compound	case	theory	remark	result
an N dangling bond (backed by three Ga) with added H near the interface of SiO2 on the polar faces of GaN	1.1 Å into the GaN from interface 2, the N face, (000-1), of GaN against SiO2	DFT-r2SCAN	one site in one model; this method missed its lab check	N-H bond length, charge state 0 1.027 Å; harmonic-approximation N-H stretch wavenumber ν̃ at q = 0 3329 cm-1; anharmonic ν(N-H), q = 0 3164 cm-1; harmonic ν(N-D) at q = 0 2433 cm-1; anharmonic N-D LVM wavenumber, q = 0 2344 cm-1
polar orthorhombic (Pca21) Hf0.5Zr0.5O2 with Ti on 6.25% of the cation sites	uniform switching with polar-spacer interchange, (111) film, ε_biax = +2%, one quasirandom Hf15Zr15Ti2O64 cell	DFT (LDA)	not checked against measurements; another path to the same state is lower	ferroelectric switching barrier 88.1 meV per formula unit
Si(CH3)2(OH)* on W(110)	-	RPBE//rev-vdW-DF2	the same calculation in rev-vdW-DF2 missed its lab check	formation energy relative to CH4(g), SiH4(g), H2O(g) and H2(g) -0.65 eV
atomic F adsorbed on Ir(211) precovered with 11.0 O per nm²	1.09 nm² cell	rev-vdW-DF2	the search may have missed a lower arrangement of the layer	nearest surface Ir distance from adsorbate F 2.14 Å